| Crystal | Space group | Case | Theory | Result |
|---|---|---|---|---|
| Co₃Ti₅ | P4/mmm | Mn substitutional on Ti (site 1 of 3), 1 in 20 | GGA-PBEsol | average DOS within approximately ±0.4 eV of the Fermi level 0.933 states/eV per atom; DOS spin polarization near EF 3.63 %; net spin magnetisation per cell 8.493 μ_B; maximum local spin moment 3.221 μ_B |
| AlCr₂VB₄ | Pmmm | W substitutional on Cr, 1 in 8 | HSE | average DOS within approximately ±0.4 eV of the Fermi level 0.243 states/eV per atom |
| AlMn | Pm-3m | Nb substitutional on Al, 1 in 16 | HSE | average DOS within approximately ±0.4 eV of the Fermi level 0.294 states/eV per atom; DOS spin polarization near EF -43.11 %; maximum local spin moment 3.956 μ_B |
| In₃RhCa₂ | R-3m | Sr substitutional on Ca, 1 in 8 | r2SCAN+D3(BJ) | average DOS within approximately ±0.4 eV of the Fermi level 0.482 states/eV per atom |
| AuY₄AsSe₂ | P2/m | neutral Y monovacancy (next to 2 As, 1 Au and 3 Se), 32-atom cell | r²SCAN | average DOS within approximately ±0.4 eV of the Fermi level 0.540 states/eV per atom |
| Hf3ZrNb2N6 | P-6m2 | neutral Hf vacancy (site 1 of 2), 48-atom cell | BEEF-vdW | average DOS within approximately ±0.4 eV of the Fermi level 0.282 states/eV per atom |
| GaNiRuMg | F-43m | neutral Ni antisite on the Ga site, 32-atom cell | r2SCAN+rVV10 | average DOS within approximately ±0.4 eV of the Fermi level 0.528 states/eV per atom |
| V₃B₂ | P4/mbm | Y substitutional on vanadium (12-fold site), 1 in 18 | HISS | average DOS within approximately ±0.4 eV of the Fermi level 0.317 states/eV per atom |